Formula & Symmetry & System & Theory & Mean nearest-neighbour (NN) spacing [Å] & Vertical distance between the film's topmost and bottommost nuclei [Å] & Shortest interatomic distance [Å] \\
\hline
CoNi2 & P-3m1 & (0001) surface, 6.0 Å film & DFT (PBEsol) & 2.425 & 3.938 & 2.425 \\